compound	theory	bandgap difference (lowest direct − fundamental, DD-r2SCANH) [eV]
orthorhombic ruthenium ditelluride	DD-r²SCANH with spin-orbit coupling	0.78